Simulation summary

[r²SCAN] CuInZrS3 (space group Cmcm, orthorhombic): volume = 21.1 Å^3/atom
[r²SCAN] Pt2SeS (space group P-4m2), at 300 K: lattice component of thermal conductivity (κ_l) = 49 W m-1 K-1, lattice contribution to thermal conductivity in the isotopically pure limit = 50 W m-1 K-1, polycrystalline lattice thermal conductivity (100 nm grain size) = 17 W m-1 K-1, thermal diffusivity due to phonons = 26 mm²/s, isochoric heat capacity Cv = 1.86 MJ/(m³ K), heat-capacity-weighted mean anharmonic linewidth relative to frequency (%) = 0.31